BCl adsorbed on the Ir(111) surface
functional: RPBE//rev-vdW-DF2
remark: the same calculation in rev-vdW-DF2 missed its lab check
formation energy (gas-phase references: BH3, HCl, H2): -2.51 eV

hydroxylated α-cristobalite SiO2(101) with 4.9 single silanols per nm², reaction O-SiMe2(NMe2)* + HCOOH → O-SiMe2(O2CH)* + HNMe2 (co-reactant's ligand exchange; following O-H* + SiMe2(NMe2)2 → O-SiMe2(NMe2)* + HNMe2; the grafted Si is bonded to one O of the surface), surface supercell of 1.63 nm²
functional: HSE06-D3(BJ)//r2SCAN+rVV10
remark: not checked against measurements
E_ads before reaction (negative = bound): -0.25 eV
energy change on going from the separated reactants to the separated products: -0.45 eV
reaction energy from separated reactants to adsorbed products, before desorption: -0.73 eV
desorption energy of the gas-phase product: 0.28 eV

magnesium metal (I4/mmm, no. 139)
functional: r2SCAN meta-GGA
remark: not checked against measurements; in this method it relaxed into a higher symmetry; the lattice has imaginary phonons at 295 K in one or more functionals
ρλ along the a axis at constant λ: 8.15 ×10⁻¹⁶ Ω m²
resistivity–mean free path product for transport along c, constant-λ approximation: 8.19 ×10⁻¹⁶ Ω m²
ρλ averaged over directions at constant λ: 8.16 ×10⁻¹⁶ Ω m²

freestanding (100)-oriented cubic fluorite CeO2 (Fm-3m) film 6 cation layers thick, double-sided H2O adsorption, 1 per side per 29 Å² cell
functional: one-shot HSE06 on r2SCAN+rVV10 orbitals and geometries
remark: not checked against measurements
energy relative to the bulk cubic (fluorite, Fm-3m) phase and free H2O at 0 K: 225.3 meV per cation

appearance of F⁺ from gaseous TiHF under electron impact (co-products: TiH + 2 e⁻)
functional: PBE0-D3(BJ)//ωB97X-D3(BJ)
remark: not checked against measurements
0 K thermochemical limit for the reaction: 23.59 eV

amorphous InZnO_x (In/Zn = 1/2), O atom (bonded to 1 In and 3 Zn; 2.72 Å from the defect) at an O vacancy holding one H (charge -1; as H on metal; the missing O was bonded to 4 In; nearest metals In at 1.9 Å, In at 2.2 Å, In at 2.3 Å, In at 2.7 Å and Zn at 2.9 Å)
functional: HSE06 on r2SCAN geometries
remark: such values missed their lab check; a learned potential made the glass; it may ionize in a larger cell; metals trap two of the electrons, and in HSE06 such forms are almost never as stable as charge +1
C_Q (e²qQ/h) of ¹⁷O: 4.39 MHz

180° ferroelectric domain wall lying in the (11-20) plane of wurtzite GaN, IDB in the armchair configuration
functional: LDA on r2SCAN+rVV10 geometries
remark: not checked against measurements
domain wall formation energy per unit area: 405.4 mJ/m²
barrier to domain-wall propagation by one step, whole wall moving together: 324.0 mJ/m²

an interstitial O2 molecule in amorphous In-Ga-Zn oxide (In:Ga:Zn = 2:1:3), at a site beside a void where it rests at charge 0 as a triplet O2 molecule, with O bonded to no metal, and O bonded to no metal
functional: HSE06 hybrid DFT
remark: a learned potential made the glass; not checked against measurements, and a related check on crystals missed; one site in one model
E_CBM - E(2-/0): 0.37 eV
E_CBM - E(1-/0): 0.17 eV
E_CBM - E(2-/1-): 0.57 eV

the gas-phase dissociation MoH3 → MoH2 + H
functional: PBE0-D3(BJ)//ωB97X-D3(BJ)
remark: not checked against measurements
bond cleavage energy at 0 K: 2.33 eV

cleavage of the Si–O bond in Si(OSiH3)2(CH3)-OSiH3, a molecular model of low-k organosilicate glass, by aqueous H3PO4 + H3O⁺, adduct-free direct pathway, 1 M etchant as a preformed complex, 3 added explicit waters
functional: LC-ωPBE-D3(BJ)/SMD//B3LYP-D4
remark: this method missed its lab check
G(reactant complex) − G(separated reactants) at 25 °C: 24.0 kJ/mol
free-energy barrier from the separated reactants for forming one Si–O bond and cleaving another Si–O bond with 2 hydrogen transfers at 25 °C: 64.2 kJ/mol
Gibbs free energy of the product complex relative to the separated reactants at 25 °C: 22.4 kJ/mol

pyridine adsorbed on a free monolayer of MoS2, coverage 0.72 × 10¹⁴ cm⁻², molecular state
functional: HSE06-D3//r2SCAN+rVV10
remark: not checked against measurements
adsorption energy, defined as E(adsorbate/surface) − E(surface) − E(free adsorbate): -0.65 eV

β-Si3N4(10-10) surface terminated with 4.5 NH2 and 4.5 NH per nm², band of the antisymmetric N-H stretch of hydrogen-bonded NH2 bonded to Si (6 modes per cell), simulation cell of 1.3 nm²
functional: GGA-PBEsol
remark: not checked against measurements; rough, from few k-points
infrared band strength per cell, summed over the two in-plane axes: 190 km/mol

the reaction Ta(NH2)I4* → Ta(NH)I4* + H* on N-terminated ε-TaN(10-11)
functional: harmonic transition-state theory on RPBE//rev-vdW-DF2
remark: the barrier may be far too high, as the path may not begin at the reactant's lowest pose
log10 of the rate constant of the forward reaction in s⁻¹ at 200 °C: 2.4
log10 of the rate constant of the forward reaction in s⁻¹ at 300 °C: 4.2
log10 of the rate constant of the forward reaction in s⁻¹ at 400 °C: 5.5
log10 of the reverse reaction rate per site in s⁻¹ at unit coverages and 300 °C: -4.5

α-aluminum oxide, substitutional C impurity at the Al site, charge 0, spin 1/2, about C3 symmetry, nucleus: O with 4 Al at 1.85 to 2.00 Å, 3.86 Å from the atom with the most spin, mean of 3 alike
functional: HSE06 hybrid DFT
site-projected net spin of p character (PAW sphere): 0.003 electrons

gas-phase electron-impact dissociative ionization e + SnBr2I → SnBr2⁺ + I + 2e
functional: ωB97M-V//ωB97X-D3(BJ)
remark: not checked against measurements
0 K thermochemical limit for the reaction: 10.27 eV

gaseous Cu(NH3), name: amminecopper
functional: ωB97M-V without VV10//ωB97X-D3(BJ)
μ_tot: 4.88 D